## thermal ALD of rhodium on the (211) surface of Rh from (methylcyclopentadienyl)(1,3-cyclohexadiene)rhodium and then O3, doses: 10 Pa for 2 s then 100 Pa for 10 s, with 5 s purges, chd: 1,3-cyclohexadiene
a mean-field microkinetic model on RPBE//rev-vdW-DF2 (worse than guessing on published processes) results
remark: this model missed its lab check; every site acts as a step edge in the model; the precursor already loosens a ligand as it lands; the model has no sink for the precursor's carbon, so any that stays limits growth; crowding rests on a rough rule; saturation is unsure, as dense layers rebuild the surface; unlimited, CVD-like growth from an endless supply of gas
net Rh atom uptake per ALD cycle at 300 °C: 0.96 atoms/nm²